Q: What does PBEsol give for W at the Σ3(112)[1-10] symmetric tilt GB in fcc Cu (solute coverage 1.6 atoms/nm²) (remark: the same calculation in r2SCAN missed its lab check)?
A: The segregation energy from its most stable site in bulk Cu (negative if bound) (most stable site) is -0.22 eV.

Q: What does rev-vdW-DF2//r²SCAN+rVV10 give for the etch reaction CrF3(s) + 2 Hacac(g) → CrF(acac)2(g) + 2 HF(g) of bulk CrF3 in R-3c (remark: only r2SCAN+rVV10 has a lab check's verdict)?
A: The overall reaction energy per atom removed is 1.57 eV.

Task: estimate the r²SCAN+rVV10 result for sphalerite-type Al0.75Sc0.25N with Mg and Si occupying 8.33% and 8.33% of the cation sublattice, respectively (fully relaxed Al28Sc12Si4Mg4N48 supercell, one special quasi-random structure).
Answer: effective coordination number of Al 3.9, mean bond length of Al 1.906 Å, effective coordination number of Sc 3.9, mean bond length of Sc 2.058 Å, effective coordination number of Mg 4.0 and mean bond length of Mg 2.054 Å

Q: What does ωB97M-V/C-PCM//B3LYP-D4 give for the aqueous cleavage of the Si-O bond of Si(OSi(OH)3)2F-OSi(OH)3 (a cluster model of SiO2) by OH⁻ (explicit solvation by 3 further H2O, 1 mol dm⁻³ etchant, by an associative mechanism) (remark: this method missed its lab check; no saddle was found, so a constrained structure stands in for it)?
A: The Gibbs energy of the first transition state relative to the separated reactants (Si-O forms, 25 °C) is -0.8 kJ/mol.

Task: estimate the transition-state theory on r²SCAN+rVV10 result for the etch step SOCl2(g) → 2 Cl (each on 1 In) + SO (on 1 In and 1 P) (SOCl2 breaking its S-Cl bond) on clean (110) surface of InP (simulation cell with a 1.47 nm² cross-section parallel to the surface) (remark: not checked against measurements; a lower path may exist).
Answer: log10 of the rate of crossing the barrier in s⁻¹ (from the gas at 1 Torr, per free site, 600 °C) 4.2, log10 of the rate constant of crossing the barrier in s⁻¹ (from the adsorbed state, 25 °C) 11.3, log10 of the rate constant of crossing the barrier in s⁻¹ (from the adsorbed state, 250 °C) 11.9 and log10 of the rate constant of crossing the barrier in s⁻¹ (from the adsorbed state, 600 °C) 12.2

Task: estimate the r²SCAN+rVV10 on rev-vdW-DF2 geometries result for an ordered monolayer of the carboxylic acid C7H5F9O2 (R-COOH → RCOO* + ½ H2, R = 1H,1H,2H,2H-perfluorohexyl) on clean aluminum (111) surface (1-molecule cell, 2.42 molecules/nm²) (remark: this kind of calculation missed its lab check; such changes were mostly too negative; a thicker slab binds a little more weakly).
Answer: change in work function on coating -0.87 eV

Q: What does HSE06 give for Ti-site Ir in rutile (TiO2) (charge +1, spin 1, about D2h symmetry, nucleus: O with 1 Ir at 1.91 Å and 2 Ti at 2.04 to 2.05 Å, 1.91 Å from the atom with the most spin, mean of 2 alike)?
A: The isotropic ¹⁷O hyperfine coupling a is -5.22 MHz, the axial ¹⁷O hyperfine coupling b (A∥ = a + 2b) is -7.81 MHz, the quadrupole coupling eQVzz/h of ¹⁷O is -4.47 MHz, the field-gradient asymmetry η is 0.36, the net spin on the atom (in its Voronoi cell) is 0.178 electrons and the net s spin on the atom (in its PAW sphere) is 0.002 electrons.

Task: estimate the HSE06 result for Co in an interstitial position in B-Nb2O5 (Δμi = 0 for all elements, relative to the elemental phases) (remark: a lower state may be missing; an unsure finite-size correction; a hybrid suits this metal reservoir poorly; not checked against measurements).
Answer: formation energy with Fermi level at valence band top (charge +7) -10.13 eV

Task: estimate the HSE06 on r²SCAN geometries result for a Zn atom (bonded to 4 O at 1.98 to 2.12 Å) in amorphous GaZnO_x (Ga/Zn = 1/5) (defect-free, melt-quenched sample 3) (remark: such values missed their lab check; a learned potential made the glass).
Answer: quadrupole coupling C_Q of ⁶⁷Zn -23.4 MHz

Q: What does r²SCAN with half a core hole give for an O atom (neighbours Ga at 1.86 Å (which has 4 O), Ga at 1.87 Å (4 O), Ga at 1.94 Å (5 O)) in amorphous InGaO_x (In/Ga = 1/5) (quenched, defect-free, sample ID 3, 1 eV broadening applied, energy calibrant: measured ZnO peak) (remark: not checked against measurements; a learned potential made the glass)?
A: The peak cross-section of the O K-edge absorption (1st of 3 peaks) is 1.19 Mb, the peak cross-section of the O K-edge absorption (2nd of 3 peaks) is 1.45 Mb and the peak cross-section of the O K-edge absorption (3rd of 3 peaks) is 0.55 Mb.

Task: estimate the r²SCAN with HSE06 band edges result for Ga-site Er in Ga3AlP4 in P-43m (ordered alloy, at the chemical-potential limit that minimizes the defect formation energy, μ_Er = -2.61 eV and μ_Ga = 0 eV referenced to the elements) (remark: the guest's 4f shell is frozen; not checked against measurements).
Answer: formation energy with Fermi level at valence band top (charge 0) 2.33 eV and formation energy with Fermi level in mid gap 2.33 eV

Task: estimate the r2SCAN result for Se-site Ge in MgZn7Se8 in F-43m (ordered alloy, 16e, Zn×4 at 2.47 Å on average).
Answer: distance from the Ge atom to its nearest neighbour, Se (charge +4) 2.57 Å, displacement of the Ge atom from the lattice site (charge +4) 1.98 Å, distance from the Ge atom to its nearest neighbour, Zn (charge -1) 2.35 Å, displacement of the Ge atom from the lattice site (charge -1) 0.07 Å, distance from the Ge atom to its nearest neighbour, Zn (charge -2) 2.32 Å and displacement of the Ge atom from the lattice site (charge -2) 0.04 Å